Calculations on the (10-11) rhombohedral Mg2Ni3Rh surface [R-3m] (a half-occupied layer of Ni termination above Mg) with r²SCAN yield a surface energy of 1.82 J/m².
With r²SCAN+rVV10, we obtain for a (010)-oriented surface of monoclinic lithium bisulfate (LiHSO4) [P21/c] (Li (out of LiO) termination above O (out of LiO) and O, from the bulk band edges) an ionization potential of 7.91 eV.